First-principles data

formula	case	theory	remark	molecular adsorption energy (negative if bound) [eV]
bare Cu(111) surface	(cyclopentadienyl)tris(dimethylamido)hafnium adsorbed on a full inhibitor layer of ethanol (bound by EtOH → C2H5O* + ½ H2; 4.7 per nm²), less one molecule per cell,, surface cell area 1.48 nm²	r2SCAN+rVV10	not checked against measurements; the inhibitors move aside, over an unknown barrier	-0.88
amorphous SiO<sub>2</sub> surface bearing 4.1 OH groups per nm²	tetrakis(dimethylamido)zirconium adsorbed on a full inhibitor layer of acetic acid (bound by AcOH + OH* → C2H3O2* + H2O; 3.4 per nm²), surface cell area 1.45 nm²	ωB97M-V//r2SCAN+rVV10	not checked against measurements; one patch of a glass that a learned potential made; the slab has a lower form	-1.18
GaN(0001), with OH on three in four of the top Ga atoms and H2O on the rest	(dimethylamino)trimethylsilane adsorbed, 1.05 nm² cell	rev-vdW-DF2//r2SCAN+rVV10	not checked against measurements; the polar slab has an unscreened field; the slab has a lower form	-0.57
bare W(110)	tetrakis(dimethylamido)hafnium adsorbed on a full inhibitor layer of trimethoxy(propyl)silane (bound by Si(nPr)(OMe)3 → SiC5H13O2* + CH2O* + ½ H2; 2.0 per nm²), less one molecule per cell,, 1.48 nm² cell	r2SCAN+rVV10	not checked against measurements; the reference layer relaxed to a lower form	-1.97